V-doped InGaZnO4 (R3m, 11.1% of In sites substituted, 1.4×10²¹ cm⁻³), crystal with separate Ga and Zn layers, neutral dopants in a periodic supercell, undoped r2SCAN lattice parameters, Cs site symmetry, without SOC by TASK on r2SCAN geometries (remark: not checked against measurements; another form is close in energy, and other methods may prefer it; the relaxation didn't fully converge) -> mean energy of the second-lowest majority-spin V d level in the conduction band above the valence band edge 5.13 eV, E_min − E_VBM of the second-lowest majority-spin V d level in the conduction band 4.92 eV, top of the second-lowest majority-spin V d level in the conduction band above the valence band edge 5.29 eV, filling of the second-lowest majority-channel V d resonance in the conduction band 0.0 %, second-lowest majority-spin V d conduction-band level weight on V 63 %